Computed values

* CdHgBeZnS₄ (space group Cm): GGA-PBE ΔE_mix vs. P3m1 CdHgZn₂S₄ and P3m1 CdHgBe₂S₄ -1.225 meV/atom
* Cd₃Hg₃Be₂Zn₄S₁₂ (space group Cm): GGA-PBE ΔE_mix vs. P3m1 CdHgZn₂S₄ and P3m1 CdHgBe₂S₄ -2.752 meV/atom